When Ag2B2SSe3 [C2] is calculated with HSE06, the length of lattice vector a is 10.40 Å, the lattice parameter b is 5.795 Å, the cell parameter along the c axis is 5.624 Å, the theoretical density is 5.762 g/cm3, the mean nearest-neighbor separation is 2.147 Å and the lattice angle β of the conventional cell is 120.5 deg.
We ran PET-OMAD-S (machine-learned potential) on monoclinic In5AlAs3PSb2 [#6] and found that its cell volume per atom is 28.9 Å³/atom.
When the (100) surface of BaAg5Zn2 [Immm] (10.4 Å film) is calculated with r2SCAN, the mean nearest-neighbor separation is 2.699 Å, the film thickness (nucleus to nucleus) is 8.965 Å and the min. internuclear distance is 2.559 Å.
When V_Ga^× (site 1 of 4) in trigonal Ga4Al4TeSe7 [#156] (48-atom cell, from the pure elements) is calculated with rVV10, the E_f is 1.28 eV.
When tetragonal intermetallic MgHfNi2Bi2(110) surface [#122] (8.7 Å film) is calculated with rev-vdW-DF2 (remark: doubtful: it includes the strain energy of another functional's geometry), the E_surf is 1.26 J m⁻².
We ran r2SCAN on the (010) surface of Ti6VRh5 [Cmmm] (6.4 Å film) and found that its mean nearest-neighbor separation is 2.603 Å, its film thickness (nucleus to nucleus) is 4.320 Å and its min. internuclear distance is 2.551 Å.
We ran LDA on the (111) surface of CmPd3 [Pm-3m] (7.1 Å film) (remark: not the ground state) and found that its density of states within about 0.2 eV of the Fermi energy is 0.419 states/eV per atom, its spin polarisation in the vicinity of the Fermi level is 5.83 % and its maximum local spin moment is 6.617 μ_B.
When Cs4Cl3Br [I4/mmm] is calculated with HSE06, the cell volume per atom is 45.2 Å³/atom.
When H_i^× in triclinic Ga3BNAs3 [#1] (32-atom cell) is calculated with r2SCAN+rVV10, the density of states within about 0.4 eV of the Fermi energy is 0.109 states/eV per atom.
When monoclinic intermetallic Au3Cu2(001) surface [#12] (8.9 Å film) is calculated with HSE03+SOC (remark: doubtful: the k-mesh, or the interpolation on it, may be too coarse), the vacuum work function is 4.85 eV.
When orthorhombic gold indium antimonide Au3In5Sb(100) surface [#44] (9.3 Å film) is calculated with GAM, the density of states within about 0.2 eV of the Fermi energy is 0.420 states/eV per atom.
We ran PBEsol on In substituting for Hg in Cu2HgGeS2Se2 [Fmm2] (1 in 4) and found that its substitution energy is -0.13 eV.